At the HSE06@PBE level, Ge$_2$STe (#160) shows a calculated band gap of 0.5 eV.
At the PBE level, IrCu$_2$ (#164) ((0001) in-plane biaxial strain of -3%) shows a calculated band gap of 0.0 eV.
At the r²SCAN level, AlSb (#59) ((100) in-plane biaxial strain of +1.6%) (remark: doubtful) shows a calculated band gap of 0.0 eV. In the lab, unstrained AlSb (phase not stated) shows a band gap of 1.6 eV (indirect, conduction minimum at X).
At the r2SCAN+rVV10 level, GeSn2SSe2 (P3m1) shows a calculated band gap of 0.3 eV.
At the GLLB-SC level, a sheet of ZnWO4 shows a calculated band gap of 5.6 eV.
According to HSE06@PBE, GaAlN$_2$ (#123) (uniaxial strain ε = -2% along [001]) has a calculated band gap of 2.2 eV.
At the HSE06@PBE level, SnSiO$_4$ (#65) ((100) in-plane biaxial strain of -1.5%) shows a calculated band gap of 4.3 eV.
At the HSE06@PBE level, Rb5SeCl3 (P-62m) shows a calculated band gap of 1.6 eV.